| Formula | Space group | Case | Functional | Remark | Result |
|---|---|---|---|---|---|
| A15 V3Sb | Pm-3n | r2SCAN structure | HSE06 | this method found a gap on its coarse mesh, which may be false | specific Sharvin conductance, (001) plane 0.153 ×10¹⁵ S/m²; specific Sharvin conductance, (110) plane 0.161 ×10¹⁵ S/m²; specific Sharvin conductance, (111) plane 0.163 ×10¹⁵ S/m² |
| TiPtSi | Pnma, No. 62 | after r2SCAN structural relaxation, unit cell with b < a < c | r²SCAN + spin-orbit coupling | - | specific Sharvin conductance, (111) plane 0.0730 ×10¹⁵ S/m² |
| LaCuSi | P6_3/mmc, No. 194 | r2SCAN-optimized geometry | PBEsol | - | specific Sharvin conductance, (0001) plane 0.134 ×10¹⁵ S/m²; specific Sharvin conductance, (10-10) plane 0.271 ×10¹⁵ S/m²; specific Sharvin conductance, (11-20) plane 0.268 ×10¹⁵ S/m²; specific Sharvin conductance, (10-11) plane 0.260 ×10¹⁵ S/m² |
| Rh2Ge | Pnma | r2SCAN structure, axes b < a < c | r²SCAN + spin-orbit coupling | - | specific Sharvin conductance, (111) plane 0.485 ×10¹⁵ S/m² |
| Y2Rh3Ge | R-3m, No. 166 | r2SCAN-optimized geometry | LAK | - | specific Sharvin conductance, (0001) plane 0.745 ×10¹⁵ S/m²; specific Sharvin conductance, (10-10) plane 0.439 ×10¹⁵ S/m²; specific Sharvin conductance, (11-20) plane 0.425 ×10¹⁵ S/m²; specific Sharvin conductance, (10-11) plane 0.495 ×10¹⁵ S/m² |
| TaReSi | Ima2, No. 46 | r²SCAN geometry, c < a < b setting | r2SCAN | - | specific Sharvin conductance, (001) plane 0.114 ×10¹⁵ S/m²; specific Sharvin conductance, (100) plane 0.150 ×10¹⁵ S/m²; specific Sharvin conductance, (010) plane 0.165 ×10¹⁵ S/m²; specific Sharvin conductance, (110) plane 0.157 ×10¹⁵ S/m²; specific Sharvin conductance, (101) plane 0.151 ×10¹⁵ S/m²; specific Sharvin conductance, (011) plane 0.139 ×10¹⁵ S/m² |
| YNi4B | P6/mmm | - | TASK | not checked against measurements | specific Sharvin conductance, (0001) plane 0.628 ×10¹⁵ S/m²; specific Sharvin conductance, (10-10) plane 0.327 ×10¹⁵ S/m²; specific Sharvin conductance, (11-20) plane 0.330 ×10¹⁵ S/m²; specific Sharvin conductance, (10-11) plane 0.476 ×10¹⁵ S/m²; direction-averaged specific Sharvin conductance 0.470 ×10¹⁵ S/m² |
| SrPtGe3 | I4mm | r2SCAN structure | HSE06 | - | specific Sharvin conductance, (001) plane 0.359 ×10¹⁵ S/m²; specific Sharvin conductance, (100) plane 0.447 ×10¹⁵ S/m²; specific Sharvin conductance, (110) plane 0.443 ×10¹⁵ S/m²; specific Sharvin conductance, (101) plane 0.442 ×10¹⁵ S/m²; specific Sharvin conductance, (111) plane 0.440 ×10¹⁵ S/m² |